First-principles data

LAK predicts that a neutral vacancy on the C sublattice (site 1 of 2) in 4H-silicon carbide [P63mc] (32-atom simulation cell, C-rich chemical potentials) (remark: doubtful: it includes the strain energy of another functional's geometry) has a formation energy of 5.2 eV.
GGA-PBE predicts that the (110) surface of AlN [F-43m] (4.7 Å film) has an electron affinity of 3.6 eV. In the lab, AlN (wurtzite, P63mc) shows an electron affinity of 1.9 eV (298 K).
r²SCAN predicts that NaAg2CuI4 [P-42m] has a highest zone-centre vibration of the computed cell of 172.6 cm⁻¹.
PET-OMat-S (machine-learned potential) gives AgCuIn4 [I422] a formation energy of 0.0 eV per atom.
revPBE+D3(BJ) predicts that the (11-20) face of ordered In0.6Al0.4As0.4Sb0.6 [R3m] (8.9 Å thick) has an ionization energy of 4.7 eV.
GGA-PBEsol gives ordered Al0.875Ga0.125 [Fm-3m] a density of states within about 0.4 eV of the Fermi level of 0.391 states/eV per atom and an energy of mixing from Al and Ga in the Fm-3m structure of 5.337 meV/atom.
HSE06@PBE gives the (010) surface of SnSi2Ge3 [Imm2] (6.1 Å film, hydrogen-capped) a computed smallest direct gap of 1.685 eV.
PBE0 predicts that ordered In0.5Ga0.5P0.5As0.5 [R3m] has a computed widest gap near the Fermi level of 1.609 eV and a computed gap between filled and empty levels of 1.609 eV.